Calculated properties

| formula | symmetry | system | functional | remark | result |
|---|---|---|---|---|---|
| tetragonal NiKRbF4 | P4/mmm, tetragonal | - | PBE+U | - | largest spin moment on one atom 1.830 μB |
| tetragonal chromium monoboride | - | uniaxial strain ε = -1.5% along [100] | PBEsol | doubtful | mean transverse strain 0.362 % |
| GaBP2 | P3m1 | - | PET-OMat-S (machine-learned potential) | - | elastic constant C44 69.51 GPa; Poisson's ratio (Hill average) 0.207; Vickers hardness (empirical estimate) 11.21 GPa; longitudinal speed of sound in a polycrystal 7.376 km/s; transverse speed of sound in a polycrystal 4.483 km/s; elastic Debye temperature 585.0 K |
| tetragonal ordered Al0.5Ga0.5As | P-4m2, tetragonal | (001) plane strained biaxially by +1.6% | HSE06@PBE | - | calculated band gap 1.62 eV |